First-principles data

We ran GFN1-xTB (tight binding) on Ga4P2AsSb (R3m) (on the lattice of In4P2AsSb) and found that its elastic constant C44 is 21.43 GPa, its isotropic Poisson ratio (VRH) is 0.317, its vL (polycrystal) is 3.295 km s⁻¹, its S-wave velocity of the polycrystalline material is 1.704 km s⁻¹ and its elastic-constant Debye temperature TD is 185.7 K.
When Na2CaVF7 (Imma) is calculated with PBE+U, the V/N is 15.2 Å³/atom.
We ran PET-OMAD-S (machine-learned potential) on InSc3Al2N6 (P3m1) and found that its bulk modulus B0 is 154 GPa.
We ran r²SCAN on ZrTi3Si3Ge (Pm, monoclinic) (-1.2% biaxial strain parallel to (001)) and found that its longest Zr bond length in the first coordination shell is 2.947 Å and its out-of-plane strain ε⊥ for the (001) orientation is 1.069 %.
We ran PET-OMAD-S (machine-learned potential) on Ti2NbMoAl12 (Pmmm, orthorhombic) and found that its V/N is 15.3 Å³/atom.
When WSe3 (Pm-3m, cubic) is calculated with LDA, the density of states within about 0.2 eV of the Fermi energy is 0.691 states/eV per atom and the mean carrier speed at the Fermi energy is 6.012 10⁵ m/s.
When t-ZrO2 (+3% biaxial strain parallel to (001)) is calculated with r2SCAN+SOC, the E_strained − E_unstrained is 34.75 meV per atom and the ⟨σ∥⟩ (tension positive) is 15.68 GPa.
When Cd3Bi2S2Cl8 (C2/m, monoclinic) is calculated with r2SCAN+rVV10, the heat of formation is -1.10 eV/atom.
We ran GGA-PBEsol on HfZrTi2O8 (Pm, monoclinic) and found that its V/N is 18.7 Å³/atom.
We ran GGA-PBE on GaBAsSb (R3m, rhombohedral) (remark: doubtful) and found that its electron band mass is 0.31 m0.
We ran GGA-PBE on ZrTi3Si4 (Pm, monoclinic) (remark: doubtful: it includes the strain energy of another functional's geometry) and found that its heat of formation is -0.79 eV/atom.
When NbMoSe3S (P3m1, trigonal) (+1.5% biaxial strain parallel to (0001)) is calculated with GGA-PBEsol (remark: doubtful: it includes the strain energy of another functional's geometry), the E_strained − E_unstrained is 7.565 meV per atom.
We ran GGA-PBEsol on GaAl3O6 (R-3, rhombohedral) (-1% biaxial strain parallel to (0001)) and found that its out-of-plane strain ε⊥ for the (0001) orientation is 0.504 %.
When an isolated sheet of WSeTe is calculated with GGA-PBEsol, the lowest optical-branch frequency at the BZ center (negative for an imaginary mode) is 140.2 cm⁻¹.
When Ta2NbCN2 (Cm) is calculated with SevenNet-l3i5 (machine-learned potential), the heat of formation is -0.80 eV/atom.
We ran LDA on Ru3Ni2 (P-3m1, trigonal) (remark: doubtful: it includes the strain energy of another functional's geometry) and found that its heat of formation is 0.66 eV/atom.